We ran CCSD(T)//ωB97X-D3(BJ) on gaseous GeI (name: iodogermylidyne radical) (remark: not checked against measurements) and found that its vertical ionization energy is 7.22 eV, its adiabatic ionization energy is 7.18 eV and its adiabatic electron affinity is 1.52 eV.
We ran rev-vdW-DF2//r2SCAN+rVV10 on the reaction Mo(PhEt)2 → C16H19Mo* + H* (by C-H scission; Mo(PhEt)2 = bis(ethylbenzene)molybdenum) at a full inhibitor layer of butanethiol (bound by BuSH → C4H9S* + ½ H2; 5.9 per nm²), less one molecule per cell, on clean Mo(110) surface (1.54 nm² periodic slab model) (remark: not checked against measurements; a structure isn't fully relaxed) and found that its reaction energy (from the separated reactants to the adsorbed products) is 0.74 eV.
When a surface O atom (bonded to H and Si, and to Zr of the adsorbate; 0.1 Å above the adsorbate-free surface's top heavy atom; one of 2 alike) beside intact adsorbed ZrF4 on α-cristobalite SiO$_{2}$(101) surface with 4.9 single silanol groups per nm² (adsorbate coverage of 0.61 per nm²) is calculated with PBEsol ΔSCF on r2SCAN+rVV10 geometries (remark: its lab check passed, but had no case like this), the core-level O 1s binding energy (from the vacuum level of the adsorbate-free surface, calibrated to one measured line) is 539.54 eV and the core-level O 1s binding-energy shift (relative to the substrate's own line) is 1.60 eV.
We ran r2SCAN+rVV10 on GaMe3 adsorbed on a free monolayer of WS2 (molecularly adsorbed at 0.72 per nm²) and found that its shortest nonbonded distance from adsorbate Ga to surface S is 3.05 Å.
When a substitutional vanadium impurity at the C site in 4H-CSi (4H phase, k site of the C sublattice, charge state 0, spin moment 3 μ$_{B}$ per defect, V relaxed off-center as in a vacancy–interstitial complex, defect density 1e20 cm⁻³, averaged over crystal directions) is calculated with HSE06 (partly with r2SCAN force constants) + T-matrix and Boltzmann transport (remark: the same calculation in r2SCAN missed its lab check; leaves out scattering by the defect's spin or reorientation; from a small supercell, whose images affect the defect strongly), the reduction of the lattice thermal conductivity at 300 K is 61 % and the added thermal resistivity at 300 K is 3.3 m K/kW.
We ran RPBE on Cl substituting for Cu at the coincidence interface of Al-terminated θ-CuAl2(001) with Ti(0001) (area per solute 1.08 nm², surface cell ratio 3:15, relative rotation 15°, residual Ti strain 0.1% / -3.6%) (remark: not checked against measurements; an idealized interface, with no sites tried inside the Ti; the partner has distorted; the interface was relaxed in a higher electronic state; the solute relaxes over 1 Å off that site) and found that its segregation energy from a substitutional site in bulk CuAl2 (negative if bound) (most stable site) is -2.23 eV.
We ran r2SCAN ΔSCF on the (N$_{C}$–N$_{C}$) defect complex in C [Fd-3m] (charge 0, atom: C with 1 N at 1.45 Å and 3 C at 1.52 to 1.55 Å, 1.4 Å from the defect) (remark: such values missed their lab check) and found that its core-level C 1s binding-energy shift (relative to the perfect crystal) is 0.74 eV, its initial-state part of the C 1s shift (relative to the perfect crystal) is 0.67 eV and its final-state (screening) part of the C 1s shift (relative to the perfect crystal) is 0.07 eV.
When the removal of one surface atom as GeH2(g) on initially bare Ge(100), with buckled dimers (p(2×2)), after adsorbing 12.5 H per nm² (1.28 nm² cell) is calculated with HSE06//r2SCAN+rVV10 (remark: not checked against measurements; a rebuilt layer, which a real surface needn't reach; an upper bound), the removal energy (at the easiest site found, with any ligands taken from the surface) is 1.99 eV.
We ran rev-vdW-DF2 with HSE06 band edges on As on Te's site in alpha-GeTe [R3m] (with the pure elements as reservoirs) (remark: not checked against measurements) and found that its formation energy with Fermi level in mid gap is 0.12 eV and its most stable charge with Fermi level in mid gap is -1 e.
When an In atom (bonded to 6 O; 3.77 Å from the defect) at an O vacancy holding one H (charge -1; as H on metal; the missing O was bonded to 2 In, 1 Ga and 1 Zn; nearest metals Zn at 1.8 Å, In at 1.8 Å, Zn at 2.5 Å, In at 2.7 Å and In at 3.5 Å) in amorphous mixed oxide of indium, gallium and zinc in the atomic proportions 4:1:1 is calculated with r2SCAN meta-GGA (remark: such values missed their lab check, which had only other elements; a learned potential made the glass; it may ionize in a larger cell; metals trap two of the electrons, and in HSE06 such forms are almost never as stable as charge +1), the quadrupole coupling C_Q of ¹¹⁵In is -167 MHz and the field-gradient asymmetry η is 0.56.
When In dissolved interstitially in low-k organosilicate glass (SiCOH) with two CH3 groups for every three Si (in charge state +2, E$_{F}$ = (E$_{VBM}$ + E$_{CBM}$)/2, averaged over the most favourable site per cell) is calculated with HSE06 on r2SCAN geometries (remark: not checked against measurements; the glass is a bond-switching model), the solution energy (against a free In atom) is 1.95 eV.
We ran r2SCAN meta-GGA on a Zn atom (bonded to 4 O; 2.96 Å from the defect) at interstitial H (charge -1; as H on metal; nearest metals Zn at 1.8 Å, Zn at 1.9 Å, In at 2.1 Å, Zn at 2.9 Å and Zn at 3.0 Å) in non-crystalline In-Zn oxide of metal composition In:Zn = 1:3 (remark: such values missed their lab check; a learned potential made the glass; usually not the lowest form at this charge) and found that its quadrupole coupling C_Q of ⁶⁷Zn is -26.8 MHz and its field-gradient asymmetry η is 0.11.